When solid Gd(C13H28N3)3 (C13H28N3 has SMILES CC(C)N=C([N-]C(C)C)N(C(C)C)C(C)C) (molecular crystal, space group P21/c, 4 formula units per primitive cell, hypothetical packing copied from the Ce analogue) is calculated with rev-vdW-DF2, the ρ is 1.235 g/cm3 and the length of the unique-axis lattice vector is 19.622 Å.
We ran HSE06 on a F–Zr defect pair (F_{O}–Zr_{Al}) in sapphire (Al₂O₃) (charge +1, spin 1/2, about C1 symmetry, nucleus: Zr with 5 O at 1.99 to 2.16 Å and 1 F at 2.12 Å, part of the defect and with the most spin) (remark: hardly checked against measurements for such a metal; much of the isotropic part may be the PAW potential's error; the isotropic part is numerically unsure by about 3 MHz; the orbital term is left out, and may be large; the isotropic part lacks core polarization) and found that its A(⁹¹Zr) principal value (smallest in magnitude) is 104 MHz, its ⁹¹Zr hyperfine interaction tensor eigenvalue of second-largest magnitude is 115 MHz and its A(⁹¹Zr) principal value (largest in magnitude) is 186 MHz.
When a Si–F defect pair (Si_{Ga}–Fᵢ) in InGaZnO₄ (indium gallium zinc oxide) [P2/m] (with its cations ordered, net spin 1 μB at charge +1 and 0 μB at charge 0, in a metastable form at charge 0) is calculated with r2SCAN (remark: the same atoms are lower as another defect; one vibration describes it poorly; one charge would lose its carrier to a band; from an extrapolated curve; such barriers missed their lab check, and real ones can be far lower), the classical thermal barrier for hole capture from the 1D configuration-coordinate model, starting charge state 0 is 0.33 eV.
We ran r2SCAN+rVV10 on HfS₂ (hafnium sulfide) [P-3m1] (1T polytype, in tension along [0001], other stresses relaxed) and found that its Hf-S bond length (most elongated bond of this type) under a tensile strain of 10% is 2.542 Å, its Hf-S bond length (most elongated bond of this type) under a tensile strain of 12.5% is 2.542 Å and its Hf-S bond length (most elongated bond of this type) under a tensile strain of 15% is 2.542 Å.